DFT results

Formula	Theory	Remark	Thermochemical onset at 0 K [eV]
gas-phase dissociative electron attachment e⁻ + HfCl3(NHtBu) → HfCl3 + NHtBu⁻	ωB97M-V//ωB97X-D3(BJ)	not checked against measurements	3.83
dissociative ionization of gaseous MoCl₅(AsH₃) into MoCl₄(AsH₃) + Cl⁺ + 2 e⁻ by electron impact	B2GP-PLYP-D3(BJ)//ωB97X-D3(BJ)	not checked against measurements	14.88
the gas-phase ion-pair formation e⁻ + InH3(NH3) → InH2(NH3)⁺ + H⁻ + e⁻	B2GP-PLYP-D3(BJ)//ωB97X-D3(BJ)	not checked against measurements	8.14
the gas-phase dissociative ionization e⁻ + ReO → Re + O⁺ + 2 e⁻	r2SCAN-D4//ωB97X-D3(BJ)	not checked against measurements; a ground state's spin is unsure; lacks the spin-orbit correction	19.20
gas-phase dissociative ionization e⁻ + WF5(NEt2) → WF4(NEt2) + F⁺ + 2 e⁻	PBE0-D3(BJ)//ωB97X-D3(BJ)	not checked against measurements	21.83
gas-phase ion-pair dissociation e⁻ + TiH₃Cl → TiH₃⁺ (rearranged) + Cl⁻ + e⁻	r2SCAN-D4//ωB97X-D3(BJ)	not checked against measurements	8.32
e + RuO₂F → O + RuOF+ + 2e (dissociative ionization, gas phase)	r2SCAN-D4//ωB97X-D3(BJ)	not checked against measurements	14.57
gas-phase DEA reaction RuCl₂(NH₂) + e⁻ → RuCl(NH₂) + Cl⁻	PBE0-D3(BJ)//ωB97X-D3(BJ)	not checked against measurements	-0.40
the gas-phase dissociative ionization e⁻ + PbS → Pb⁺ + S + 2 e⁻	CCSD(T)//ωB97X-D3(BJ)	not checked against measurements	10.80
gas-phase dissociative electron attachment e⁻ + As(OEt)2 → As(OEt) + OEt⁻	B2GP-PLYP-D3(BJ)//ωB97X-D3(BJ)	not checked against measurements	1.41
gas-phase dissociative electron attachment e⁻ + GaMe2(NH3) → GaMe2⁻ + NH3	B2GP-PLYP-D3(BJ)//ωB97X-D3(BJ)	not checked against measurements	-0.38
reaction SF₃Br(g) + e⁻ → SF₃⁻(g) + Br(g)	B2GP-PLYP-D3(BJ)//ωB97X-D3(BJ)	not checked against measurements	-1.24
the gas-phase dissociative electron attachment e⁻ + RuOF → RuO⁻ + F	PBE0-D3(BJ)//ωB97X-D3(BJ)	not checked against measurements; a ground state's spin is unsure	3.23
the gas-phase dissociative ionization e⁻ + SiCl3(NEt2) → SiCl2(NEt2) + Cl⁺ + 2 e⁻	PBE0-D3(BJ)//ωB97X-D3(BJ)	not checked against measurements	17.60
gas-phase DEA pathway of Ge(SH)₃ with Ge(SH)₂⁻ as the ionic fragment and SH as the neutral fragment	r2SCAN-D4//ωB97X-D3(BJ)	not checked against measurements	0.47
gas-phase ion-pair dissociation e⁻ + CH₃I → CH₂I⁺ + H⁻ + e⁻	r2SCAN-D4//ωB97X-D3(BJ)	not checked against measurements	11.92